cubic KO₃Ta, [001]–[110] shear strain: +3.6%
functional: GGA-PBEsol
remark: without LO-TO splitting
highest optical phonon frequency at Γ: 544 cm-1
measured: unstrained KO3Ta (cubic perovskite, Pm-3m): highest zone-centre phonon 838 cm⁻¹ (295 K, infrared reflectance)

AlO₄Ta (space group Cmmm, #65)
functional: RPA@r2SCAN
enthalpy of formation: -3.14 eV/atom

Ti3Mo4 (space group R-3m)
functional: GGA-PBEsol
lowest zone-centre optic mode frequency (negative when imaginary): 141.5 cm-1
basal-plane resistivity due to electron-phonon scattering at 300 K: 36.28 μΩ·cm
ρph(300 K) along c: 31.88 μΩ·cm
total EPC strength λ: 0.868
mean free path le of conduction electrons at 300 K: 2.514 nm

H₆MnNa₃ (space group R-3, #148), under biaxial strain of -3.6% in the (11-20) plane
functional: TASK
theoretical E_gap: 0.00 eV